Calculations on fluorine incorporated on the carbon sublattice complexed with vanadium incorporated on the silicon sublattice in 4H-silicon carbide (4H polytype, charge +1, spin 3/2, on the hexagonal site of C and the quasi-cubic site of Si, about C1 symmetry, nucleus: Si with 4 C at 1.85 to 1.89 Å, 3.08 Å from the atom with the most spin) with HSE06 (remark: this charge is never the stable one; a state with opposed spins is lower; the ground state is unsure) yield an atomic spin population (Voronoi partitioning) of 0.019 electrons, a N_s↑ − N_s↓ in the atom's PAW sphere of 0.006 electrons, an atomic p spin population ρ_p (PAW sphere) of 0.007 electrons and an integrated d spin density inside the atomic PAW sphere of 0.001 electrons. With HSE06 on r2SCAN geometries, we obtain for an O atom (bonded to 1 Ga and 3 Zn; 3.10 Å from the defect) at an O vacancy with one H 3.8 Å away (charge -1; as H on metal; the missing O was bonded to 2 Ga and 1 Zn; the metals nearest to the vacant site are Zn at 1.7 Å, Ga at 1.8 Å, Zn at 2.1 Å, Zn at 2.4 Å and Zn at 2.8 Å) in amorphous gallium-zinc oxide (1:2 Ga:Zn) (remark: such values missed their lab check; a learned potential made the glass; metals trap two of the electrons, and in HSE06 such forms are almost never as stable as charge +1) a ¹⁷O QCC (C_Q) of 1.81 MHz. Calculations on the reaction of the F⁻ anion with GeH2(SiH3)–SiH3 (model compound for SiGe) that cleaves the Ge–Si linkage in water (direct reaction in 1 M etchant without forming an adduct, 4 extra explicit solvent waters) with r2SCAN-D4/SMD//B3LYP-D4 (remark: this method missed its lab check) yield a Gibbs free energy of the reactant complex relative to the separated reactants at 25 °C of 23.0 kJ mol⁻¹, a Gibbs energy of the first transition state relative to the separated reactants (Ge-F forms, Ge-O forms and Ge-Si breaks, 25 °C) of 173.0 kJ/mol, a ΔG(INT) relative to isolated reactants (bond cleaved, new group on central atom, T = 25 °C) of 163.5 kJ mol⁻¹, a Gibbs free energy of TS2 (Ge–F bond cleavage with H transfer) relative to the separated reactants at 25 °C of 159.2 kJ mol⁻¹ and a ΔG(separated reactants → product complex) at 25 °C of 44.7 kJ mol⁻¹. Calculations on fluorine incorporated on the tellurium sublattice (F_Te) in Bi3SbTe6 [R-3m] (atomically ordered alloy, substitution at the 3a Wyckoff site, 6 neighbouring Bi atoms, average site–Bi distance 3.26 Å, atoms exchanged with the pure elements) with rev-vdW-DF2 with HSE06 band edges (remark: not checked against measurements) yield a formation energy with the Fermi level at midgap of -1.91 eV and a most stable charge state with the Fermi level at midgap of 1 e. With PBEsol, we obtain for GaSb [F-43m] (under a constant hydrostatic pressure of 4 GPa, in tension along [100], other stresses relaxed, stress and strain counted from the hydrostatic state) a true stress at 15% tensile strain of 10.1 GPa, a true stress at 17.5% tensile strain of 11.4 GPa, a true stress at 20% tensile strain of 12.3 GPa, a true stress at 22.5% tensile strain of 12.9 GPa, a true stress at 23.8% tensile strain of 13.0 GPa and a true stress at 25% tensile strain of 13.0 GPa. Calculations on a Ga atom (bonded to 4 O; 3.16 Å from the defect) at interstitial H (charge +1; as a hydroxyl; nearest metals Zn at 2.4 Å, In at 2.6 Å, Zn at 2.8 Å, Ga at 3.2 Å and Ga at 3.4 Å) in amorphous In-Ga-Zn oxide (In:Ga:Zn = 3:2:1) with r2SCAN (remark: such values missed their lab check; a learned potential made the glass) yield a gallium-71 quadrupolar coupling C_Q of 14.9 MHz and an electric field gradient asymmetry parameter of 0.42. With r2SCAN+rVV10, we obtain for a C atom (in CH2O; bonded to 2 H and O, and to C of the surface) of reacted HCHO (turned into C2H5O (with CH3 from the slab, on Si)) on α-cristobalite SiO2(101) with 2.4 OSiMe3 and 2.4 OH per nm² (coverage 0.61 per nm²) (remark: one of several forms of this termination; other products may be lower) a d(C–H) of 1.09 Å, a d(C–O) of 1.43 Å, a C–C bond distance to the substrate surface of 1.51 Å and a height relative to the topmost heavy atom of the surface before adsorption of -1.3 Å. With r2SCAN, we obtain for interstitial Fe in Dy2O3 [Ia-3] an iron Bader net charge at a total defect charge of +5 of 1.85 e, an iron Bader net charge at a total defect charge of +3 of 1.59 e, an iron Bader net charge at a total defect charge of +2 of 1.25 e, an iron Bader net charge at a total defect charge of +1 of 0.80 e, an iron Bader net charge at a total defect charge of 0 of 0.35 e and an iron Bader net charge at a total defect charge of -1 of -0.13 e. With rev-vdW-DF2, we obtain for splitting of chemisorbed Al(C2H5)F2 into adsorbed Al(C2H5)F and a fluorine adatom on Al-terminated NiAl(100) a length of the breaking Al-F bond in the transition state of 3.09 Å, a magnitude of the TS imaginary frequency with the slab atoms held fixed of 53 1/cm, a net Bader charge of the adsorbate at the transition state of -1.55 e and a ΔZPE‡ (forward) of -0.02 eV. Calculations on the F_O defect in a-In-Zn-O (In/Zn = 5/1) (O site originally coordinated by three In atoms at 2.06, 2.13 and 2.24 Å) with HISS (remark: a learned potential made the glass; not checked against measurements; one site in one model) yield a Fermi level, counted upwards from the conduction band minimum, at which the ion takes two electrons and parts into a neutral O vacancy and a distant ion (charge +1) of 0.59 eV. With rev-vdW-DF2, we obtain for Rh4 cluster adsorbed on the clean (-111) surface of monoclinic ZrO2 (putative global minimum, unreacted with the surface) (remark: the same calculation in r2SCAN+rVV10 missed its lab check) a per-atom energy with the bulk metal as zero of 2.05 eV, an average energy per atom needed to remove all atoms of the cluster from the surface to vacuum as free atoms of 4.06 eV and an energy cost of dividing into two surface-bound clusters with 2 and 2 atoms of 1.55 eV. With HSE06, we obtain for near-interfacial B_i defect in an a-SiO2/a-InGaZnO4 stack (0.6 Å from interface 2 in a-SiO2, bonded to 3 O for q = +3 and to 3 O for q = +1) (remark: one site in one model; one charge is only metastable; includes a wider rearrangement of the stack; the defect moves or rebonds away from this site; not converged with the cell's size; an unsure charge correction; this method missed its lab check; includes rebonding) a ΔQ = (Σ m_i ΔR_i²)^½ between charge states +3 and +1 of 33.6 amu^½ Å.